Crystal; System; Theory; Remark; Adsorption energy (negative if bound) [eV]
ZrCp(NMe2)3 adsorbed on bare α-quartz SiO2(0001), closed by siloxane bridges; 0.70 intact molecules per nm²; HSE06-D3//r2SCAN+rVV10; not checked against measurements; -0.82